Simulation summary

We ran PBEsol+DMFT on AsPRu4Si2Sr2 (space group Amm2) and found that its largest local d moment surviving at long times in the paramagnet is 0.074 μ_B, its maximum instantaneous local moment of a d shell is 1.411 μ_B and its m*/m_band is 1.097.
When RuW4 (space group I4/m) is calculated with PBEsol+DMFT, the largest local d moment surviving at long times in the paramagnet is 0.140 μ_B, the maximum instantaneous local moment of a d shell is 1.549 μ_B and the m*/m_band is 1.055.
When As2Ba2MnO2Zn2 (space group I4/mmm) is calculated with PBEsol+DMFT, the largest local d moment surviving at long times in the paramagnet is 4.695 μ_B and the maximum instantaneous local moment of a d shell is 4.724 μ_B.
When Ba2CrNbS6 (space group Fm-3m) is calculated with PBEsol+DMFT (remark: not the ground state), the largest local d moment surviving at long times in the paramagnet is 3.021 μ_B and the maximum instantaneous local moment of a d shell is 3.265 μ_B.
We ran PBEsol+DMFT on Co2NiPdZr2 (space group C2/m) and found that its largest local d moment surviving at long times in the paramagnet is 0.267 μ_B, its maximum instantaneous local moment of a d shell is 1.493 μ_B and its m*/m_band is 1.338.
We ran PBEsol+DMFT on As2LaNiPd (space group F222) and found that its largest local d moment surviving at long times in the paramagnet is 0.059 μ_B, its maximum instantaneous local moment of a d shell is 0.975 μ_B and its m*/m_band is 1.198.
When CuPSe (space group Pmn2_1) is calculated with PBEsol+DMFT, the largest local d moment surviving at long times in the paramagnet is 0.008 μ_B, the maximum instantaneous local moment of a d shell is 0.482 μ_B and the m*/m_band is 1.007.
When FeGa5Sc (space group P4/mmm) is calculated with PBEsol+DMFT, the largest local d moment surviving at long times in the paramagnet is 0.313 μ_B, the maximum instantaneous local moment of a d shell is 1.719 μ_B and the m*/m_band is 1.268.
We ran PBEsol+DMFT on ruthenium diselenide (space group P4_2/mnm) and found that its largest local d moment surviving at long times in the paramagnet is 0.079 μ_B, its maximum instantaneous local moment of a d shell is 1.466 μ_B and its m*/m_band is 1.107.
We ran PBEsol+DMFT on TiW3 (space group P4/mmm) and found that its largest local d moment surviving at long times in the paramagnet is 0.109 μ_B, its maximum instantaneous local moment of a d shell is 1.591 μ_B and its m*/m_band is 1.040.
We ran PBEsol+DMFT on CoNi2Pt (space group F222) and found that its largest local d moment surviving at long times in the paramagnet is 1.427 μ_B, its maximum instantaneous local moment of a d shell is 1.835 μ_B and its m*/m_band is 2.809.
When O2Ti3VZr2 (space group Imm2) (-3.6% uniaxial strain parallel to [010]) is calculated with PBEsol+DMFT, the largest local d moment surviving at long times in the paramagnet is 0.351 μ_B, the maximum instantaneous local moment of a d shell is 1.938 μ_B and the m*/m_band is 1.230.
When Heusler Fe2GaV is calculated with PBEsol+DMFT, the largest local d moment surviving at long times in the paramagnet is 0.074 μ_B and the maximum instantaneous local moment of a d shell is 1.739 μ_B.
We ran PBEsol+DMFT on B2Co3Sc (space group P6/mmm) (+2% uniaxial strain parallel to [11-20]) and found that its largest local d moment surviving at long times in the paramagnet is 0.143 μ_B, its maximum instantaneous local moment of a d shell is 1.411 μ_B and its m*/m_band is 1.307.
We ran PBEsol+DMFT on rhodium dioxide (space group R-3m) and found that its largest local d moment surviving at long times in the paramagnet is 0.244 μ_B, its maximum instantaneous local moment of a d shell is 1.363 μ_B and its m*/m_band is 1.240.
We ran PBEsol+DMFT on GaNi2V (space group P4/mmm) and found that its largest local d moment surviving at long times in the paramagnet is 0.434 μ_B, its maximum instantaneous local moment of a d shell is 1.962 μ_B and its m*/m_band is 1.420.
We ran PBEsol+DMFT on Co3IrNi (space group Cm) and found that its largest local d moment surviving at long times in the paramagnet is 0.758 μ_B, its maximum instantaneous local moment of a d shell is 1.633 μ_B and its m*/m_band is 2.042.
We ran PBEsol+DMFT on CaCoOS (space group Cmc2_1) and found that its largest local d moment surviving at long times in the paramagnet is 2.781 μ_B and its maximum instantaneous local moment of a d shell is 2.826 μ_B.
We ran PBEsol+DMFT on AlCo2Ti (space group P4/mmm) and found that its largest local d moment surviving at long times in the paramagnet is 0.281 μ_B, its maximum instantaneous local moment of a d shell is 1.595 μ_B and its m*/m_band is 1.548.
We ran PBEsol+DMFT on FeMn3Ni2 (space group P4/mmm) (-3% (110) biaxial strain) and found that its largest local d moment surviving at long times in the paramagnet is 3.463 μ_B and its maximum instantaneous local moment of a d shell is 3.630 μ_B.
When Ir7Ru (space group Fm-3m) is calculated with PBEsol+DMFT, the largest local d moment surviving at long times in the paramagnet is 0.136 μ_B, the maximum instantaneous local moment of a d shell is 1.573 μ_B and the m*/m_band is 1.035.
When AlTi2 (space group P6_3/mmc) is calculated with PBEsol+DMFT, the largest local d moment surviving at long times in the paramagnet is 0.299 μ_B, the maximum instantaneous local moment of a d shell is 1.680 μ_B and the m*/m_band is 1.262.
We ran PBEsol+DMFT on Ni2PdZn3 (space group P4/mmm) and found that its largest local d moment surviving at long times in the paramagnet is 0.051 μ_B, its maximum instantaneous local moment of a d shell is 0.890 μ_B and its m*/m_band is 1.204.
When ScMn2Si2 (space group I4/mmm) is calculated with PBEsol+DMFT, the largest local d moment surviving at long times in the paramagnet is 1.983 μ_B and the maximum instantaneous local moment of a d shell is 2.627 μ_B.
When CaNi4O8 (space group R-3m) (+0.5% biaxial strain in the (0001) plane) is calculated with PBEsol+DMFT, the largest local d moment surviving at long times in the paramagnet is 1.773 μ_B and the maximum instantaneous local moment of a d shell is 1.841 μ_B.
When Au2Ti (space group I4/mmm) (+0.8% uniaxial strain parallel to [100]) is calculated with PBEsol+DMFT, the largest local d moment surviving at long times in the paramagnet is 0.421 μ_B, the maximum instantaneous local moment of a d shell is 1.687 μ_B and the m*/m_band is 1.484.
When Ga3Mo (space group Pm-3m) is calculated with PBEsol+DMFT, the largest local d moment surviving at long times in the paramagnet is 0.755 μ_B, the maximum instantaneous local moment of a d shell is 1.921 μ_B and the m*/m_band is 1.701.
We ran PBEsol+DMFT on MnPbPd2 (space group Fm-3m) (+2.4% (001) biaxial strain) and found that its largest local d moment surviving at long times in the paramagnet is 4.031 μ_B and its maximum instantaneous local moment of a d shell is 4.102 μ_B.
When BaFeO6Ru (space group P312) is calculated with PBEsol+DMFT, the largest local d moment surviving at long times in the paramagnet is 2.886 μ_B and the maximum instantaneous local moment of a d shell is 3.135 μ_B.
We ran PBEsol+DMFT on Co3Ge2 (space group R-3m) and found that its largest local d moment surviving at long times in the paramagnet is 0.349 μ_B, its maximum instantaneous local moment of a d shell is 1.439 μ_B and its m*/m_band is 1.633.
We ran PBEsol+DMFT on Hg2Mn2S3Te (space group Pm) and found that its largest local d moment surviving at long times in the paramagnet is 4.734 μ_B and its maximum instantaneous local moment of a d shell is 4.763 μ_B.
When LaNi2P2 (space group I4/mmm) is calculated with PBEsol+DMFT, the largest local d moment surviving at long times in the paramagnet is 0.035 μ_B, the maximum instantaneous local moment of a d shell is 0.978 μ_B and the m*/m_band is 1.172.